Computed values

r²SCAN+rVV10 predicts that MgSn2O3 (magnesium tin oxide) (Pmmn, No. 59) has a calculated direct band gap of 1.704 eV.
hybrid DFT (HSE06) predicts that the (100) surface of CdC4N2H4Cl2 (C2/m) (11.5 Å film) has a calculated direct band gap of 4.018 eV.